DFT results

We ran HSE06 on r2SCAN geometries on a Ga atom (bonded to 4 O; 3.85 Å from the defect) at an O vacancy (charge 0; the missing O was bonded to 2 In and 1 Zn; nearest metals Zn at 1.6 Å, In at 1.9 Å, In at 1.9 Å, Ga at 3.3 Å and Zn at 3.6 Å) in a-InGaZnO4 model prepared by cooling at 3 K/ps (remark: such values missed their lab check; a learned potential made the glass) and found that its ⁷¹Ga quadrupole coupling C_Q (eQV_zz/h) is -28.1 MHz.